Calculated properties

With r2SCAN-D4//ωB97X-D3(BJ), we obtain for the gas-phase reaction Zr(N(CH3)2)4 + cyclo[NHSiH2NHSiH2] → Zr(cyclo[NSiH2NHSiH2])(N(CH3)2)3 + HN(CH3)2 (second reactant: a molecular model of a silazane ring of two Si; surface modeled: silicon nitride) (remark: not checked against measurements; a structure keeps a stray imaginary mode) an enthalpy change of the reaction at 298 K of -29.6 kJ mol⁻¹.
With DFT (r2SCAN), we obtain for an O atom (bonded to 3 Ga at 1.86 to 1.92 Å) (the 2nd highest in coupling of 3 such) in amorphous Ga-Zn oxide (Ga:Zn = 5:1) (defect-free, quenched sample 2) (remark: such values missed their lab check; a learned potential made the glass) a ¹⁷O QCC (C_Q) of 5.34 MHz and an EFG asymmetry parameter η of 0.56.
With r2SCAN ΔSCF on HSE06 geometries, we obtain for a Si atom (bonded to 1 H at 1.49 Å, 1 O at 1.64 Å and 2 Si at 2.33 Å; 1.2 Å into the Si from the interface) in a stack of Si(001)–SiO₂ interface (remark: atoms' shifts narrowly missed their lab check; one small model of the interface; the frozen core made Si's shifts 12% too large in test molecules) a Si 2p CLS vs. mean BE inside the Si of 1.02 eV.
Calculations on an O atom (bonded to 1 Ga and 3 Zn; 2.81 Å from the defect) at an O vacancy (charge +2; the missing O was bonded to 2 Ga and 1 Zn; nearest metals Ga at 2.1 Å, Zn at 2.2 Å, Ga at 2.6 Å, Zn at 3.0 Å and In at 3.2 Å) in amorphous InGaZnO4 with LAK on r2SCAN geometries (remark: such values missed their lab check; a learned potential made the glass) yield a ¹⁷O QCC (C_Q) of -3.06 MHz.
With DFT (r2SCAN), we obtain for an extra Pb atom in amorphous InGaZnO4 (charge +3, mean over cells' lowest sites) (remark: this method missed its lab check; a learned potential made the glass) a NN distance around Pb of 2.17 Å.
With DFT (r2SCAN), we obtain for Ba-doped polar orthorhombic Hf₀.₅Zr₀.₅O₂ (Pca2₁) with Ba on 3.12% of cation sites and charge-compensating vacancies on 1.56% of O sites (biaxially strained (-1%) (111) film, one Zr₁₆Hf₁₅BaO₆₃ special quasi-random supercell, monodomain state, direction 1 the long axis and direction 3 the polar axis, with P measured from fluorite) (remark: not checked against measurements) an e33 of -1.54 C m⁻², an e31 of -1.59 C m⁻², an e32 of -1.83 C m⁻², an e15 of -0.25 C m⁻² and an e24 of 0.63 C m⁻².
Calculations on the elementary step CHCHCC* + * → C₂H₂* + C2* on Mo(321) with r2SCAN+rVV10//rev-vdW-DF2 (remark: not checked against measurements) yield an energy of reaction with all species adsorbed separately of -0.71 eV.
With HSE06 ΔSCF on r2SCAN geometries, we obtain for C on Al's site next to F on O's site in alpha-Al2O3 (R-3c) (charge 0, atom: F with 3 Al at 1.84 to 2.09 Å, part of the defect) (remark: such values missed their lab check, which had only other elements) a F 1s core-level binding energy shift relative to substitutional F on the O site in charge state +1 of -0.71 eV.
Calculations on the complex formed by substitutional silicon on the aluminum site and a nitrogen self-interstitial in wurtzite aluminum nitride (lowest-energy configuration for each charge state) with hybrid DFT (HSE06) (remark: not checked against measurements) yield a lowest principal value of the force dipole tensor at defect charge q = 0 (positive when it dilates the crystal) of 3.6 eV, an intermediate eigenvalue of the elastic dipole tensor in charge state 0 (positive for lattice expansion) of 3.8 eV and a largest principal value of the elastic dipole tensor in charge state 0 (positive for lattice expansion) of 20.8 eV.
With ωB97M-V//r2SCAN+rVV10, we obtain for the etch step (*Si)SiCl3 → *SiCl + SiCl2(g) (SiCl2 leaving; once the site has reacted with 2 Cl2) on Cl-terminated Si(100)-(2×1), one Cl per dimer atom (A = 1.18 nm² per surface cell) (remark: r2SCAN+rVV10 missed its lab check on barriers; includes the strain of a crowded layer) a forward activation energy of 0.94 eV, a reverse barrier from the adsorbed products of 0.36 eV and a largest cumulative energy rise from any state to a later one on the reaction and desorption pathway of 0.94 eV.
With PBEsol (partly with r2SCAN force constants) + T-matrix and Boltzmann transport, we obtain for Ge on C's site in 3C-SiC (F-43m) (neutral, 1e20 defects/cm³) (remark: the same calculation in r2SCAN missed its lab check; may not be converged in the phonon mesh) a κL at 200 K of 286 W m-1 K-1, a κL at 400 K of 156 W m-1 K-1 and a κL at 600 K of 111 W m-1 K-1.
With DFT (PBEsol), we obtain for Mg on W's site at the 1/2⟨111⟩ edge dislocation in W (Im-3m) (Burgers vector 1/2⟨111⟩, line along ⟨112⟩, glide plane (110), one defect per 7.7 Å of line) a dNN(Mg) in the bulk of 2.77 Å and a q_Löwdin(Mg), bulk of 1.20 e.
Calculations on a ferroelectric o-phase (Pca21) ZrO₂ (111) layer between two grounded W-terminated WN (0001) contacts (6-cation-layer monodomain film, abrupt interfaces, NiAs-type WN electrodes strained to match, cubic fluorite as the polarization reference) with PBEsol with a finer k-mesh on r2SCAN+rVV10 geometries (remark: the same calculation in HSE06 missed its lab check) yield a conduction-band offset from the electrode Fermi level (P away from the interface) of 1.01 eV, an n-type Schottky barrier with polarisation pointing towards the interface of 1.54 eV, a p-type Schottky barrier with polarisation pointing away from the interface of 2.80 eV and a p-type Schottky barrier with polarisation pointing towards the interface of 2.27 eV.
Calculations on NF₃ precursor or reactant on an unpassivated monoclinic HfO₂(-111) surface (intact molecule, surface coverage 0.76 nm^-2) with HSE06-D3//r2SCAN+rVV10 (remark: not checked against measurements; at best metastable, as a reacted form is lower in r2SCAN+rVV10) yield an adsorbate binding energy Eb (more negative = stronger binding) of -0.41 eV.
With rev-vdW-DF2, we obtain for the elementary step CH₃OH* → CH₂OH* + H* on Si-terminated MoSi₂(10-11) (hexagonal phase) (remark: not checked against measurements; the surface itself rearranges) an energy of reaction with all species adsorbed separately of -0.20 eV.
Calculations on substitutional tungsten on the tantalum site in B-tantalum pentoxide (C2/c) with DD-RSH-CAM (remark: a charge may not be stable) yield a lower limit of the stable charge states of -3 e.
Calculations on a 3-atom ruthenium nucleus on the clean IrO₂(110) surface (lowest-energy structure found, unreacted with the surface) with r2SCAN+rVV10 (remark: this method missed its lab check; may include a change of the surface itself; the thin slab distorts) yield an Eb/n relative to isolated adatoms (positive = attractive) of 0.78 eV and an adatom detachment energy (one atom, final state an isolated adatom) of 0.80 eV.
With r2SCAN+rVV10, we obtain for a free-standing (100) film of 6 cation layers cut from polar orthorhombic (Pca21) ZrO2 (polar axis c, with 1 HCl taken up on each face per 26 Å² cell) (remark: not checked against measurements) a surface stress component parallel to the 5.06 Å lattice vector (positive = tensile) of -1.94 N/m, a transverse surface stress (90° to the 5.06 Å cell axis, tensile > 0) of -2.15 N/m and a magnitude of the shear component of the surface stress along the 5.06 Å axis of 2.26 N/m.
With TASK on r2SCAN geometries, we obtain for GaN (P63mc) with Ge on 1.39% of the Ga sites (6.1×10²⁰ cm⁻³) (periodic array of neutral dopants, at the undoped r2SCAN lattice, no spin-orbit coupling) (remark: the same calculation in HSE06 missed its lab check) a Fermi level position above the VBM of 3.875 eV, a blue shift of the absorption edge of 1.020 eV, an optical effective mass of the conduction electrons of 0.363 m_0 and a plasma energy Ep without background dielectric screening of 1.52 eV.
Calculations on Cu(CF3C(O)CC(CF3)O)(cod) adsorbed on Cu(111) (cod: 1,5-cyclooctadiene) with rev-vdW-DF2 (remark: some starts fell apart, so it may be short-lived) yield a Bader charge on the adsorbate (net) of -0.65 e, a ΔΦ upon adsorption (1 adsorbate per 1.41 nm²) of -0.49 eV and a highest harmonic vibrational frequency of the adsorbate of 3075 cm-1.
Calculations on Ca/Nb co-substituted Pca2₁ Hf₀.₅Zr₀.₅O₂ (Ca on 6.25% of cation sites, Nb on 12.5% of cation sites) (σ = 0, Hf₁₃Zr₁₃Nb₄Ca₂O₆₄ SQS (one configuration), lowest path found for P reversal of 32 f.u., no constraint on the path) with HSE06 on r2SCAN+rVV10 geometries yield a calculated VBM–CBM gap (at the transition state) of 4.6 eV.
With transition-state theory on r2SCAN+rVV10, we obtain for TiCl4 adsorbed on disordered RuO2 layer on Ru(0001), with 3.8 OH per nm² (a model of ruthenium's native oxide) (1.57 nm² cell) (remark: not checked against measurements; a structure isn't fully relaxed; one patch of a glass that a learned potential made; the reference surface relaxed to a lower form) a molecular desorption activation energy from the local Arrhenius slope at 250 °C of 2.11 eV, a log10 of the frequency factor for molecular desorption in s⁻¹ at 250 °C of 17.2, a log10 k_des (k_des in s⁻¹) for desorption of the intact molecule at 150 °C of -8.0, a log10 k_des (k_des in s⁻¹) for desorption of the intact molecule at 250 °C of -3.1, a log10 k_des (k_des in s⁻¹) for desorption of the intact molecule at 350 °C of 0.1 and a log10 k_des (k_des in s⁻¹) for desorption of the intact molecule at 450 °C of 2.4.
With r2SCAN ΔSCF, we obtain for the complex formed by substitutional germanium on the gallium site and substitutional nitrogen on the oxygen site in β-gallium oxide (C2/m) (charge 0, on the Ga site with 4 O at 1.84 to 1.87 Å and the O site with 4 Ga at 1.87 to 2.07 Å, atom: N with 1 Ge at 1.79 Å and 3 Ga at 1.98 to 2.03 Å, part of the defect) (remark: such values missed their lab check) a N 1s core-level binding energy shift relative to substitutional N on the O site in charge state -1 of 0.96 eV, an initial-state contribution to the N 1s core-level shift relative to substitutional N on the O site in charge state -1 of 0.93 eV and a final-state relaxation contribution to the N 1s BE shift (reference: N on the O sublattice at charge -1) of 0.03 eV.
Calculations on the initial uptake of (diisopropylamino)silane after the inhibitor aniline (100 Pa; a full layer wherever it stays) on clean W(110) surface versus an a-SiO₂ surface with 4.1 OH groups per nm² (10 Pa precursor partial pressure) with transition-state theory on optB88-vdW//r2SCAN+rVV10 (no better than guessing on published processes) (remark: r2SCAN+rVV10 missed its lab check on sticking probabilities; first steps on ideal surfaces, not a film's selectivity; one patch of a glass that a learned potential made; the reference surface relaxed to a lower form; the slab has a lower form; this approach missed its lab check on selectivity; uptake on W(110) may be too high) yield a base-10 logarithm of the uptake rate on W(110) relative to SiO₂ at 150 °C of 0.0, a base-10 logarithm of the uptake rate on W(110) relative to SiO₂ at 250 °C of 0.0 and a base-10 logarithm of the uptake rate on W(110) relative to SiO₂ at 350 °C of 0.1.
Calculations on Ba-doped polar orthorhombic Hf₀.₅Zr₀.₅O₂ (Pca2₁) with Ba on 6.25% of cation sites and charge-compensating vacancies on 3.12% of O sites (biaxially strained (+2%) (001) film, one Hf₁₅Zr₁₅Ba₂O₆₂ special quasi-random supercell, monodomain state, direction 1 the long axis and direction 3 the polar axis, with P measured from fluorite) with DFT-LDA (remark: not checked against measurements) yield a C44 of 81 GPa, a C55 of 69 GPa and a C66 of 88 GPa.
Calculations on the etch step (*Ge)(*GeH)2GeF + HCl(g) → (*Ge)(*GeH)GeClF + *GeH2 (HCl breaking the Ge-Ge chain bond) on (110)-oriented germanium in which every top surface atom carries one H atom (1.36 nm² slab model) with r2SCAN+rVV10 (remark: not checked against measurements) yield an adsorption energy ΔE_ads of the unreacted species (more negative = more strongly bound) of -0.34 eV and a product energy minus the sum of the isolated reactant energies of 0.28 eV.
With transition-state theory on rev-vdW-DF2//r2SCAN+rVV10, we obtain for trichloro(cyclopentadienyl)hafnium adsorbed on a full inhibitor layer of acetic acid (bound by AcOH → C2H3O2* + ½ H2; 7.6 per nm²), less one molecule per cell, on clean ruthenium (0001) surface (1.57 nm² supercell, gas pressure 10 Pa) (remark: not checked against measurements; with estimated vibrations) a log10 of the fractional coverage of physisorbed or chemisorbed intact molecules in equilibrium with the gas at 250 °C, not counting reactions of -11.5.
With transition-state theory on r2SCAN+rVV10, we obtain for the reaction [C6H5O]* + MoO2Cl2 → Cl* + [C6H5O]MoO2Cl at a full inhibitor layer of phenol (bound by phenol → C6H5O* + H*; 1.7 per nm²), less one molecule per cell, on amorphous Si₃N₄ film surface with NH₂ and NH site densities of 4.3 and 4.3 nm⁻², respectively (1.16 nm² supercell, gas pressure 10 Pa) (remark: not checked against measurements; its edge-sharing tetrahedra may be unusually reactive; one patch of a glass that a learned potential made; the slab has a lower form; with estimated vibrations) a log₁₀ of the net reaction rate per surface site (s⁻¹) at 250 °C, side reactions ignored of -8.7, a log₁₀ of the net reaction rate per surface site (s⁻¹) at 400 °C, side reactions ignored of -7.1 and a log₁₀ of the net reaction rate per surface site (s⁻¹) at 550 °C, side reactions ignored of -6.0.
With r2SCAN+rVV10, we obtain for perovskite SrTiO3 with 6 Ca for Sr in 8 formula units (one quasi-random cell, stress-free, space group P42mc, pseudocubic axes a ≤ b ≤ c) (remark: not checked against measurements) an a of 3.824 Å, a cell parameter along the b axis of 3.824 Å, a cell length c of 3.876 Å and a V/Z of 56.67 Å³.
With ωB97M-V//r2SCAN+rVV10, we obtain for the reaction O-Mo(NtBu)2(NMe2)* + H2O + H2O → O-Mo(NtBu)2(OH)* + HNMe2 + H2O (co-reactant's ligand exchange; following O-H* + Mo(NtBu)2(NMe2)2 → O-Mo(NtBu)2(NMe2)* + HNMe2; the grafted Mo is bonded to one O of the surface) on α-cristobalite SiO₂(101) with 4.9 Q3 silanols (single Si-OH) per nm² (lateral cell area of 1.63 nm²) (remark: r2SCAN+rVV10 missed its lab check on barriers) a ΔE‡ (from the adsorbed state) of 0.10 eV, an energy of the transition state above the separated reactants of -0.58 eV, a reverse barrier from the adsorbed products of 0.84 eV and a max(Ej − Ei) over all states i and later states j of the reaction path, including the desorbed state of 1.63 eV.
Calculations on the gas-phase dissociative ionization e⁻ + SeMe(SiH3) → Se(SiH3) + CH3⁺ + 2 e⁻ with PBE0-D3(BJ)//ωB97X-D3(BJ) (remark: not checked against measurements) yield an Eth (thermochemical, 0 K) of 12.62 eV.
Calculations on an In atom (bonded to 5 O at 2.03 to 2.45 Å) in amorphous-phase In₂O₃ (no defects, quench #2) with LAK on r2SCAN geometries (remark: such values missed their lab check, which had only other elements; a learned potential made the glass) yield a ¹¹⁵In C_Q of -192 MHz.